Computed values

In2PbCl2Br2 (space group P-1), Ga_Pb, substituted fraction x = 1/5 by hybrid DFT (HSE06) (remark: doubtful: it includes the strain energy of another functional's geometry) => substitutional energy 1.53 eV
AuSb2S2 (space group P-1), Ni substituting for Au, 1 in 6 by hybrid DFT (HSE06) (remark: doubtful: it includes the strain energy of another functional's geometry) => substitutional energy -0.45 eV
stibnite Sb2S3, As_Sb (3-fold site), substituted fraction x = 1/16 by HSE06+D3(BJ) => substitutional energy 0.51 eV
HfZr3NbN5 (space group I4mm), Se_N (next to 4 Hf, 1 Nb and 1 Zr), substituted fraction x = 1/25 by TM (remark: doubtful: it includes the strain energy of another functional's geometry) => substitutional energy 4.26 eV
Ta3W4Cr (space group P4/mmm), Mo_W (14-fold site), substituted fraction x = 1/16 by SevenNet-0 (machine-learned potential) => substitutional energy -0.01 eV
A15 Nb3Sn (space group Pm-3n), Co_Nb, substituted fraction x = 1/24 by GAM (remark: doubtful: it includes the strain energy of another functional's geometry) => substitutional energy 0.58 eV
ScSnTe (space group P4/nmm), Ti substituting for Sc, 1 in 8 by PET-OMat-S (machine-learned potential) => substitutional energy 1.17 eV
LaCuCdAs2 (space group P3m1), Zn_Cu, substituted fraction x = 1/6 by DFT-PBEsol => substitutional energy 0.09 eV
HfZrIr4Zn2 (space group P4/mmm), Ti substituting for Zr, 1 in 4 by r2SCAN+SOC (remark: doubtful: it includes the strain energy of another functional's geometry) => substitutional energy -0.16 eV
Y8GaSe4S3 (space group R-3m), Br_Se (site 2 of 2), substituted fraction x = 1/8 by PET-MAD-S 1.6 (machine-learned potential) => substitutional energy 1.36 eV
Ti3WAl2C2 (space group P3m1), Mo_Ti (site 2 of 3), substituted fraction x = 1/12 by hybrid DFT (HSE06) => substitutional energy 1.08 eV
HfTi3C3N (space group R3m), Zr_Hf, substituted fraction x = 1/4 by DFT-PBEsol => substitutional energy 0.29 eV
ordered AlP0.5As0.5 (space group P-6m2), Ge_As, substituted fraction x = 1/9 by r2SCAN+SOC (remark: doubtful: it includes the strain energy of another functional's geometry) => substitutional energy 1.37 eV
kesterite Cu2ZnGeS4, Ag_Zn, substituted fraction x = 1/4 by rev-vdW-DF2 (remark: doubtful: it includes the strain energy of another functional's geometry) => substitutional energy 1.55 eV
SiC (space group P3m1), O_C (site 1 of 5), substituted fraction x = 1/35 by DFT-PBEsol => substitutional energy -0.49 eV
Ti5Ir3 (space group P4/mmm), Mo substituting for Ti (site 3 of 3), 1 in 20 by hybrid DFT (HSE06) => substitutional energy 1.36 eV